Computed values

EuYbH2I2 (P4mm) by HSE -> calculated band gap of the monolayer 2.59 eV
ClSeV (C2/m) by HSE -> calculated band gap of the monolayer 1.82 eV
ordered MnBr1.5Cl0.5 (C2/m) by HSE -> calculated band gap of the monolayer 4.15 eV
ErSeI (Pmmn) by HSE (remark: 4f levels left out) -> calculated band gap of the monolayer 3.20 eV
ordered Bi2Te1.5Se1.5 (Cm) by HSE -> calculated band gap of the monolayer 1.32 eV
ClGaS (Pmn21) by HSE -> calculated band gap of the monolayer 4.60 eV
copper(II) hexafluoroantimonate (CuSb2F12) (P-1) by HSE -> calculated band gap of the monolayer 4.72 eV
IrSe4Sn (C2/m) by r²SCAN+rVV10 -> calculated band gap of the monolayer 0.00 eV
Mn2Sb3O6Cl (P2/c) by HSE -> calculated band gap of the monolayer 3.49 eV
Pd5SnTe2 (I4/mmm) by r²SCAN+rVV10 -> calculated band gap of the monolayer 0.00 eV
TaSb3S8 (R-3m) by r²SCAN+rVV10 -> calculated band gap of the monolayer 0.00 eV
IrTe4W (Cm) by HSE -> calculated band gap of the monolayer 1.15 eV
ZrTeS (P63mc) by r²SCAN+rVV10 -> calculated band gap of the monolayer 0.16 eV, calculated minimum vertical band gap of the free-standing layer 0.55 eV, calculated monolayer band gap with spin-orbit coupling 0.00 eV
C3H5LiO4 (P21/c) by HSE -> calculated band gap of the monolayer 6.56 eV
GeSb2Te4 (R-3m) by r²SCAN+rVV10 -> calculated band gap of the monolayer 0.82 eV, calculated minimum vertical band gap of the free-standing layer 0.89 eV, calculated monolayer band gap with spin-orbit coupling 0.58 eV
digallium pentatelluride (Ga2Te5) (Cc) by HSE -> calculated band gap of the monolayer 1.53 eV
Mn2Se3S (Pm) by HSE -> calculated band gap of the monolayer 0.06 eV
Br2Fe2I6Mn (P-3) by r²SCAN+U+rVV10 -> calculated band gap of the monolayer 1.38 eV, calculated smallest monolayer direct gap within a single spin channel 1.57 eV, calculated monolayer band gap with spin-orbit coupling 1.04 eV
GeNi2Sr2 (R-3m) by r²SCAN+rVV10 -> calculated band gap of the monolayer 0.00 eV
BrFIPu (R3m) by HSE -> calculated band gap of the monolayer 2.65 eV
InAlSe3 (Cmc21) by HSE -> calculated band gap of the monolayer 2.28 eV
PtSSe (P21/m) by HSE -> calculated band gap of the monolayer 2.29 eV
Cr3PdTe8 (R-3m) by r²SCAN+rVV10 -> calculated band gap of the monolayer 0.00 eV
C26H22Bi2Br6S4 (P-1) by r²SCAN+rVV10 -> calculated band gap of the monolayer 2.11 eV, calculated minimum vertical band gap of the free-standing layer 2.20 eV, calculated monolayer band gap with spin-orbit coupling 1.91 eV